DFT results

1. CH3CH2OH on CH3/Ru(0001) at a precoverage of 5.9 CH3/nm², 1.02 nm² cell: rev-vdW-DF2 (remark: this method missed its lab check on clean surfaces; it binds differently on the clean surface) adsorption energy difference from the bare surface (positive if weaker) 0.36 eV
2. COOH on (CH3)3CN/Mo(110) at a precoverage of 2.9 (CH3)3CN/nm², 1.75 nm² cell: optB88-vdW//rev-vdW-DF2 (remark: the same calculation in rev-vdW-DF2 missed its lab check on clean surfaces; the clean surface's cell may differ in width) adsorption energy difference from the bare surface (positive if weaker) 0.13 eV